{"compound": "ZnZrNb2O8", "space_group": "P2", "method": "r²SCAN+rVV10", "volume per atom [Å³ per atom]": 11.6}